Calculated properties

- Hf₃Sn (Pm3̄m): r2SCAN-L (remark: doubtful) density of states within about 0.2 eV of the Fermi level 0.835 states/eV per atom
- TiCr₂SiC₄ (P3m1): HSE06 (remark: without LO-TO splitting) top optical phonon 788 cm-1
- Sr2Ru (Fm-3m): BLYP highest zone-centre vibration of the computed cell 145.2 cm⁻¹
- CaZn2Si (R-3m): r²SCAN calculated band gap 0.00 eV
- FePtNi (I4mm), +0.8% isotropic strain within the (110) plane: r²SCAN lattice constant a 2.687 Å, lattice constant c 10.70 Å, density 13.32 g/cm³, mean distance to the nearest neighbour 2.540 Å, shortest distance from Fe to its first shell of neighbours 2.487 Å, longest distance from Fe to its first shell of neighbours 2.687 Å
- full-Heusler VFe₂Ga: LDA density of states within about 0.2 eV of the Fermi level 0.168 states/eV per atom, mean Fermi velocity 2.260 10⁵ m/s
- TaCoRh (C2/m), (001)-plane biaxial strain: -1.5%, cell clamped out of plane: BEEF-vdW density of states within about 0.2 eV of the Fermi level 0.764 states/eV per atom, energy relative to the unstrained cell 11.98 meV/atom, mean in-plane stress, positive in tension -8.978 GPa
- V6WSn (Pm-3): PET-OMat-S (machine-learned potential) bulk modulus 179 GPa
- Ba₃NiO₄ (R3̄c), +1.2% uniaxial strain parallel to [112̄0]: rigid-ion Morse (force field) energy relative to the unstrained cell 0.715 meV/atom, uniaxial stress, positive in tension 1.000 GPa
- RbCdYBr6 (P312): HSE06 calculated smallest direct gap 4.589 eV
- CaGa₂Si₂ (P6₃/mmc): r²SCAN (remark: doubtful: it includes the strain energy of another functional's geometry) energy of formation -0.22 eV/atom
- AlGa2PAs2 (I-4m2): r²SCAN calculated band gap 1.79 eV